Simulation summary

Within r2SCAN, Zn3(PO4)2 [Aea2] is found to have a net magnetic moment μ of 0.00 μB/atom.
B1 Cr5 [Cmcm] was studied in r2SCAN, where its crystal density equals 6.43 g/cc, its E$_{hull}$ (compound itself excluded from the hull) equals 151 meV per atom, its cohesive energy (E$_{coh}$) equals 3.93 eV/atom and its DOS at the Fermi level equals 0.20 per eV per atom.
Mg2 Sc2 Te5 [P4/mmm] was studied in r²SCAN+rVV10, where its net magnetic moment μ equals 0.00 μB/atom.
Within r2SCAN, the (001) facet of modified spinel Mg$_{2}$SiO$_{4}$ is found to have a surface energy γ of 1.53 J/m^2.
rocksalt PbSe [Fm-3m] was studied in r²SCAN+rVV10, where its crystal density equals 8.21 g/cc, its E$_{hull}$ (compound itself excluded from the hull) equals -358 meV per atom and its cohesive energy (E$_{coh}$) equals 3.57 eV/atom. Experimentally, it has a density of 8.1 g/cm³ (clausthalite, 288 K) and a cohesive energy of 523 kJ/mol (heats of formation).
Within PBEsol, VCrCo2Si2 [P21/m] is found to have a formation enthalpy of -0.54 eV/atom.
Mg1 Mo1 O6 Pt1 [P2/c] was studied in r2SCAN, where its formation enthalpy equals -1.84 eV/atom.
The (0001) surface of ZnVO2 [R-3m] was studied in r2SCAN (remark: may be polar), where its surface energy γ equals 0.01 J/m^2.